r2SCAN meta-GGA predicts that a neutral Pd vacancy in Lu2Pd2Pb (space group P4/mbm) (pure-element reservoirs, 30-atom supercell) (remark: doubtful) has an E_form of 1.68 eV. DFT (PBEsol) gives the (11-20) surface of α-GeTe (space group R3m) (6.2 Å film) a conduction band minimum below the vacuum level of 4.37 eV. When GeTe (R3m) is measured, the electron affinity is 4.2 eV (2e+20 carriers per cm³, from Al-Al2O3-GeTe junction, tunnelling).